{"formula": "(11-20)-oriented trigonal NiPdGe surface", "sg": "P3m1", "case": "thickness t = 6.1 Å", "xc": "GGA-PBE", "average nearest-neighbor distance [Å]": 2.392, "slab thickness d between the centres of the outermost atoms [Å]": 5.111, "shortest interatomic distance d_min [Å]": 2.231}